* benzene adsorbed on a free monolayer of MoS2, adsorbed as the whole molecule, 0.72 per square nanometre: r2SCAN+rVV10 shortest adsorbate-surface C(ads)···S(surf) contact (non-bonded) 3.46 Å
* amorphous SiCN:H dielectric whose H atomic fraction is 39% (represented by Si36N22C28H54), reaction Si-C + NH3 → Si-NH2 + H-C of one molecule with one Si-C bond, attack on Si bonded to 1 N and 3 C, cleaving one typical 1.9 Å bond to C that carries 1 H and 3 Si, at 104°, 110° and 121° to that bond: PBE0-D3(BJ) on r2SCAN+rVV10 geometries (remark: the same calculation in r2SCAN+rVV10 missed its lab check on reaction energies; the glass is a bond-switching model) net reaction energy E_rxn (reference: molecule in vacuum and empty glass matrix, negative values favorable) 1.70 eV